DFT results

Task: estimate the r²SCAN result for Ca3Pt4Ga7 (C2/m).
Answer: hyperbolic spectral bandwidth Δ(ħω) 0.00 eV and mean ε2 over 800–2500 nm (interband only, no Drude term) 52

Task: estimate the r²SCAN result for CuHf4N3 (R-3m).
Answer: hyperbolic spectral bandwidth Δ(ħω) 0.00 eV and mean ε2 over 800–2500 nm (interband only, no Drude term) 58

Task: estimate the r²SCAN result for CaNiCu2 (R-3m).
Answer: hyperbolic spectral bandwidth Δ(ħω) 0.02 eV and mean ε2 over 800–2500 nm (interband only, no Drude term) 14

Q: What does r²SCAN give for La2Pt4GeSi3 (P-4m2)?
A: The hyperbolic spectral bandwidth Δ(ħω) is 0.00 eV and the mean ε2 over 800–2500 nm (interband only, no Drude term) is 31.

Task: estimate the r²SCAN result for MgAgZn (Imma).
Answer: hyperbolic spectral bandwidth Δ(ħω) 0.00 eV and mean ε2 over 800–2500 nm (interband only, no Drude term) 45

Task: estimate the r²SCAN result for Lu2Au2Sn (P42/mnm).
Answer: hyperbolic spectral bandwidth Δ(ħω) 0.00 eV and mean ε2 over 800–2500 nm (interband only, no Drude term) 48

Task: estimate the r²SCAN result for Mg14BiSb (P-6m2).
Answer: hyperbolic spectral bandwidth Δ(ħω) 0.00 eV and mean ε2 over 800–2500 nm (interband only, no Drude term) 76

Task: estimate the r²SCAN result for Sc4Ni2Rh (R-3m).
Answer: hyperbolic spectral bandwidth Δ(ħω) 0.00 eV and mean ε2 over 800–2500 nm (interband only, no Drude term) 36

Q: What does r²SCAN give for Y5RhGa2 (Pbam)?
A: The hyperbolic spectral bandwidth Δ(ħω) is 0.00 eV and the mean ε2 over 800–2500 nm (interband only, no Drude term) is 34.

Q: What does r²SCAN give for Sr2Mg6Ga3 (P-62m)?
A: The hyperbolic spectral bandwidth Δ(ħω) is 0.00 eV and the mean ε2 over 800–2500 nm (interband only, no Drude term) is 39.

Q: What does r²SCAN give for La2AgAu6 (P-3m1)?
A: The hyperbolic spectral bandwidth Δ(ħω) is 0.00 eV and the mean ε2 over 800–2500 nm (interband only, no Drude term) is 33.

Q: What does r²SCAN give for SrRu4P3 (P4/mmm)?
A: The hyperbolic spectral bandwidth Δ(ħω) is 0.00 eV and the mean ε2 over 800–2500 nm (interband only, no Drude term) is 27.

Task: estimate the r²SCAN result for TmPt2Sn (P63/mmc).
Answer: hyperbolic spectral bandwidth Δ(ħω) 0.00 eV and mean ε2 over 800–2500 nm (interband only, no Drude term) 26

Q: What does r²SCAN give for SrPdCuZn2 (Imm2)?
A: The hyperbolic spectral bandwidth Δ(ħω) is 0.00 eV and the mean ε2 over 800–2500 nm (interband only, no Drude term) is 34.

Q: What does r²SCAN give for Ti2Cu (I4/mmm)?
A: The hyperbolic spectral bandwidth Δ(ħω) is 0.00 eV and the mean ε2 over 800–2500 nm (interband only, no Drude term) is 41.

Q: What does r²SCAN give for Zr2BSe (R-3m)?
A: The hyperbolic spectral bandwidth Δ(ħω) is 0.60 eV and the mean ε2 over 800–2500 nm (interband only, no Drude term) is 4.7.

Q: What does r²SCAN give for MnAgZn6 (P4/mmm)?
A: The hyperbolic spectral bandwidth Δ(ħω) is 0.00 eV and the mean ε2 over 800–2500 nm (interband only, no Drude term) is 31.

Q: What does r²SCAN give for Mg3RhZn8 (R3m)?
A: The hyperbolic spectral bandwidth Δ(ħω) is 0.00 eV and the mean ε2 over 800–2500 nm (interband only, no Drude term) is 45.

Task: estimate the r²SCAN result for AgZnGa (I4mm).
Answer: hyperbolic spectral bandwidth Δ(ħω) 0.00 eV and mean ε2 over 800–2500 nm (interband only, no Drude term) 44

Task: estimate the r²SCAN result for YMg11Cu (C2/m).
Answer: hyperbolic spectral bandwidth Δ(ħω) 0.00 eV and mean ε2 over 800–2500 nm (interband only, no Drude term) 57

Q: What does r²SCAN give for La3Y (Cmmm)?
A: The hyperbolic spectral bandwidth Δ(ħω) is 0.00 eV and the mean ε2 over 800–2500 nm (interband only, no Drude term) is 58.

Q: What does r²SCAN give for Ba3Zn4Ga4 (Immm)?
A: The hyperbolic spectral bandwidth Δ(ħω) is 0.00 eV and the mean ε2 over 800–2500 nm (interband only, no Drude term) is 30.

Task: estimate the r²SCAN result for Pd4CuGaP (P4/mmm).
Answer: hyperbolic spectral bandwidth Δ(ħω) 0.00 eV and mean ε2 over 800–2500 nm (interband only, no Drude term) 31

Task: estimate the r²SCAN result for Ba2Ni3CuSi2 (P3m1).
Answer: hyperbolic spectral bandwidth Δ(ħω) 0.45 eV and mean ε2 over 800–2500 nm (interband only, no Drude term) 15

Task: estimate the r2SCAN+rVV10 result for Rb2CuTe2 (C2/m).
Answer: hyperbolic spectral bandwidth Δ(ħω) 1.09 eV and mean ε2 over 800–2500 nm (interband only, no Drude term) 7.4

Q: What does r²SCAN give for ZnAl (Cm)?
A: The hyperbolic spectral bandwidth Δ(ħω) is 0.00 eV and the mean ε2 over 800–2500 nm (interband only, no Drude term) is 32.

Task: estimate the r²SCAN result for Y2Pd3ZnGe4 (P-4m2).
Answer: hyperbolic spectral bandwidth Δ(ħω) 0.00 eV and mean ε2 over 800–2500 nm (interband only, no Drude term) 32

Task: estimate the r²SCAN result for Ti5As3N (P63/mcm).
Answer: hyperbolic spectral bandwidth Δ(ħω) 0.00 eV and mean ε2 over 800–2500 nm (interband only, no Drude term) 41

Task: estimate the r²SCAN result for Fe5Co3 (I4/mmm).
Answer: hyperbolic spectral bandwidth Δ(ħω) 0.00 eV and mean ε2 over 800–2500 nm (interband only, no Drude term) 30

Q: What does r²SCAN give for Y2Au (Pnma)?
A: The hyperbolic spectral bandwidth Δ(ħω) is 0.00 eV and the mean ε2 over 800–2500 nm (interband only, no Drude term) is 25.

Q: What does r²SCAN give for Y2Pd3AgSi4 (P-4m2)?
A: The hyperbolic spectral bandwidth Δ(ħω) is 0.00 eV and the mean ε2 over 800–2500 nm (interband only, no Drude term) is 25.

Task: estimate the r²SCAN result for Sc4Mg3Al (R-3m).
Answer: hyperbolic spectral bandwidth Δ(ħω) 0.00 eV and mean ε2 over 800–2500 nm (interband only, no Drude term) 23